DFT results

Compound	Space group	Case	Method	Remark	Result
ordered Zr0.125Ti0.875Si	Amm2	-2.4% biaxial strain parallel to (100), zero out-of-plane strain	DFT-PBEsol	doubtful	strain energy 16.76 meV/atom
HfTi2Ni2Si3	Pm	+3% biaxial strain in the (001) plane	DFT-PBEsol	-	unit-cell parameter a 4.748 Å; lattice constant b 3.788 Å; c 6.427 Å; D_calc 6.898 g/cm3; mean NN distance 2.377 Å; distance from silicon to the closest atom in its first coordination shell 2.272 Å
9R Li	R-3m	-	MEAM (force field)	-	frequency of the lowest Γ-point optical mode (negative values denote imaginary frequencies) 104.3 1/cm
BaZnPF	P4/nmm	-	GW (G0W0@PBEsol)	-	calculated direct gap E_g,dir 1.186 eV
Bi3SbS3Te3	R3m	-	PBE+D3(BJ)	-	electron effective mass m* 0.46 m₀
GaTe	-	freestanding sheet	DFT-r2SCAN	without LO-TO splitting	maximum zone-center phonon frequency (no LO-TO splitting) 290 1/cm
CdZnH2F2	Cmmm	at a pressure of 15 GPa	DFT-PBEsol	doubtful: the gap is so narrow that the bands may be crossed or inverted	calculated energy gap 0.1 eV
CuGaO2	R3m	-	MACE-MPA-0 (machine-learned potential)	-	Hill-averaged shear modulus G_H 25.00 GPa; VRH-averaged elastic modulus E 69.03 GPa; elastic modulus C11 188.3 GPa; elastic modulus C12 128.9 GPa; elastic modulus C13 63.63 GPa; elastic modulus C33 89.71 GPa